Calculated properties

formula; system; theory; remark; result
an O vacancy with added H near the interface of amorphous Al2O3 on amorphous InGa3Zn2O8; 2.0 Å into the amorphous Al2O3 from interface 1; r²SCAN; "one site in one model; one charge is only metastable; the passivant doesn't stay bonded at the defect; includes a wider rearrangement of the stack; an unsure charge correction; the same calculation in HSE06 missed its lab check"; ε(+3/+1) − E_VBM, a-InGa3Zn2O8 2.42 eV
O vacancy with added N near the amorphous HfO2/amorphous InGa3Zn2O8 interface; 0.2 Å from interface 1 on the amorphous HfO2 side; HISS; "one site in one model; the glass itself may hold the carrier; includes a wider rearrangement of the stack; the same calculation in HSE06 missed its lab check"; "ε(+3/+2) − E_VBM, a-InGa3Zn2O8 3.48 eV; ε(+2/-1) − E_VBM, a-InGa3Zn2O8 3.41 eV"